{"formula": "Pd3AuH2", "sg": "Cmmm", "case": "(100) surface", "xc": "r2SCAN+rVV10", "work function φ [eV]": 5.2}
{"formula": "La2IrAu (211) surface", "sg": "Fm-3m", "xc": "r2SCAN+rVV10", "work function φ [eV]": 3.0}
{"formula": "RbAc2Ag5Sn (0001) surface", "sg": "P-6m2", "xc": "r²SCAN", "work function φ [eV]": 1.4}
{"formula": "Li2Sr3Rh7 (01-18) surface", "sg": "R-3m", "xc": "r²SCAN", "work function φ [eV]": 3.1}
{"formula": "Zr5CuSb3 (10-10) surface", "sg": "P63/mcm", "xc": "r²SCAN", "work function φ [eV]": 4.1}
{"formula": "AcPt2Si2 (30-1) surface", "sg": "C2/m", "xc": "r²SCAN", "work function φ [eV]": 3.7}
{"formula": "PdSn3", "sg": "Cmce", "case": "(100) surface", "xc": "r2SCAN+rVV10", "work function φ [eV]": 4.6}
{"formula": "ThNi2Si2 (112) surface", "sg": "I4/mmm", "case": "no spin", "xc": "GGA-PBE", "work function φ [eV]": 4.1}
{"formula": "VMo (102) surface", "sg": "P4/nmm", "xc": "GGA-PBE", "work function φ [eV]": 4.6}
{"formula": "TiS (10-12) surface", "sg": "P63/mmc", "xc": "GGA-PBE", "work function φ [eV]": 3.6}
{"formula": "SrPd2Si2", "sg": "I4/mmm", "case": "(112) surface", "xc": "r2SCAN+rVV10", "work function φ [eV]": 3.8}
{"formula": "BaLaPt (010) surface", "sg": "Cmcm", "xc": "GGA-PBE", "work function φ [eV]": 2.2}
{"formula": "O1-LiTiS2 (01-12) surface", "xc": "GGA-PBE", "work function φ [eV]": 4.0}
{"formula": "CeIr3 (221) surface", "sg": "Pm-3m", "xc": "GGA-PBE", "work function φ [eV]": 4.0}
{"formula": "Zr2Co (211) surface", "sg": "I4/mcm", "xc": "r²SCAN", "work function φ [eV]": 3.9}
{"formula": "AcIr2B2 (001) surface", "sg": "I4/mmm", "case": "another cut", "xc": "GGA-PBE", "work function φ [eV]": 1.9}
{"formula": "BaPtSi (100) surface", "sg": "P213", "xc": "r²SCAN", "work function φ [eV]": 2.9}
{"formula": "YZr2Mo6", "sg": "P-3m1", "case": "(0001) surface", "xc": "GGA-PBE", "work function φ [eV]": 2.7}
{"formula": "BaPr3Ni4", "sg": "P2/c", "case": "(010) surface, no spin", "xc": "r²SCAN", "work function φ [eV]": 2.2}
{"formula": "Ca2Pd2Cd (011) surface", "sg": "Immm", "xc": "r²SCAN", "work function φ [eV]": 3.4}
{"formula": "Ca3La8N9H2 (40-3) surface", "sg": "C2/m", "xc": "r2SCAN+rVV10", "work function φ [eV]": 2.0}
{"formula": "CeOs2Si2", "sg": "I4/mmm", "case": "(001) surface, another cut", "xc": "r²SCAN", "work function φ [eV]": 2.2}
{"formula": "rock-salt ZrS", "sg": "Fm-3m", "case": "(100) surface", "xc": "GGA-PBE", "work function φ [eV]": 3.3}
{"formula": "La4NiN", "sg": "Cmcm", "case": "(041) surface, no spin", "xc": "r²SCAN", "work function φ [eV]": 2.8}
{"formula": "LaMo3B3 (211) surface", "sg": "Pm-3n", "xc": "r²SCAN", "work function φ [eV]": 3.4}
{"formula": "PtTl2 (110) surface", "sg": "Fm-3m", "xc": "r2SCAN+rVV10", "work function φ [eV]": 4.2}
{"formula": "1T-VS2 (0001) surface", "sg": "P-3m1", "xc": "GGA-PBE", "work function φ [eV]": 5.5}
{"formula": "GeNbS (001) surface", "sg": "P4/nmm", "xc": "r2SCAN+rVV10", "work function φ [eV]": 4.8}
{"formula": "Nb3Os2CuSn3 (10-10) surface", "sg": "P-62m", "xc": "r²SCAN", "work function φ [eV]": 4.1}
{"formula": "LuPt (110) surface", "sg": "Cmcm", "xc": "GGA-PBE", "work function φ [eV]": 2.8}
{"formula": "Mg4Cu3Sb4", "sg": "P-43m", "case": "(100) surface", "xc": "r²SCAN", "work function φ [eV]": 4.2}
{"formula": "AcPt", "sg": "Cmcm", "case": "(010) surface", "xc": "GGA-PBE", "work function φ [eV]": 2.4}